Computed values

At the PBEsol level, tetragonal Gd₂AgZn (space group P4/mmm, no. 123) ((001)-plane biaxial strain: +2%) shows an a-axis lattice constant of 3.657 angstrom, a c-axis length of 6.912 angstrom, a density ρ of 8.761 g cm⁻³, an average distance from each atom to its closest neighbor of 3.096 angstrom, a min. Zn–1NN distance of 3.082 angstrom and a longest Zn–neighbour distance in the first coordination sphere of 3.082 angstrom.
At the r2SCAN+D3(BJ) level, 3R-NbS2 (space group R3m) (+2% uniaxial strain along [11-20]) shows an a-axis lattice constant of 3.327 angstrom, a c-axis length of 18.11 angstrom, a density ρ of 4.446 g cm⁻³, an average distance from each atom to its closest neighbor of 2.466 angstrom, a min. S–1NN distance of 2.465 angstrom and a longest S–neighbour distance in the first coordination sphere of 2.483 angstrom. When unstrained NbS2 (3R, R3m) is measured, a = 3.33, c = 17.81 Å. When unstrained NbS2 (rhombohedral, R3m) is measured, the density is 4.4 g/cm³ (298 K).